Calculated properties

r2SCAN+rVV10 gives orthorhombic C3H7CdNO6 (Pna21) a mean Bader charge (N) of -1.18 e, a mean Bader charge (H) of 0.32 e, a mean Bader charge (Cd) of 1.41 e, a mean Bader charge (C) of 1.71 e and a mean Bader charge (O) of -1.26 e.
r²SCAN predicts that Hf2(PO4)2(SeO4) (Cc) has a formation energy of -2.53 eV per atom.
r²SCAN predicts that Ti3TaMn8 (P3m1) has a states at Fermi level with spin-orbit coupling of 0.48 per eV per atom and a cohesive energy with spin-orbit coupling of 4.06 eV/atom.
r²SCAN predicts that orthorhombic silver orthovanadate (Pmn21) has an electron mass (along a) of 0.95 m_e, an electron mass (along c) of 1.1 m_e and an electron mass (along b) of 1.2 m_e.
r²SCAN predicts that orthorhombic Al6Ni5Cr (Cmmm) has a mean Bader basin volume (Cr) of 14.6 Å³, a mean Bader basin volume (Ni) of 18.3 Å³ and a mean Bader basin volume (Al) of 6.7 Å³.
r²SCAN predicts that Ti5Co4In (P4/mmm) has an elastic constant (C11) of 245 GPa, an elastic constant (C12) of 64.5 GPa, an elastic constant (C13) of 109 GPa, an elastic constant (C33) of 185 GPa, an elastic constant (C44) of 79.8 GPa and an elastic constant (C66) of 78.6 GPa.
r²SCAN gives rhombohedral GaCu6PtBa2 (R-3m) a reflectance (450 nm) of 49 %, a reflectance (550 nm) of 55 %, a reflectance (633 nm) of 59 % and a reflectance (650 nm) of 60 %.
r2SCAN+rVV10 gives monoclinic Sn4As6P (Cc) a formation energy of 0.04 eV per atom.